DFT results

With r2SCAN+rVV10, we obtain for Cl4LiPbRb (space group No. 11) a VB1–VB2 splitting of 0.00 eV.